Calculations on EtCp* + O* → cyclo[C(CH2CH2)CHCHCHCH]* + OH* on Mo(110) with rev-vdW-DF2 yield a C-H distance in the transition state (breaking bond) of 1.60 Å, a H-O distance in the transition state (forming bond) of 1.12 Å, a magnitude of the transition state's imaginary frequency (rigid slab) of 702 cm-1, a net Bader charge on the adsorbate in the transition state of -1.97 e and a zero-point correction to the forward barrier of -0.20 eV.
With rev-vdW-DF2, we obtain for the elementary step CH2CHCHC* + * → CHCHCHC* + H* on Ir(211) a C-H distance in the transition state (breaking bond) of 1.43 Å, a magnitude of the transition state's imaginary frequency (rigid slab) of 636 cm-1, a net Bader charge on the adsorbate in the transition state of -0.45 e and a zero-point correction to the forward barrier of -0.12 eV.